We ran r2SCAN with HSE06 band edges on a Cu interstitial defect in ferroelectric orthorhombic zirconia (remark: a lower state may be missing; the carriers may be the host's own; such peaks were too low in GaN) and found that its PL band maximum ħω_max for radiative capture of a CBM electron in charge state +2 is 2.36 eV.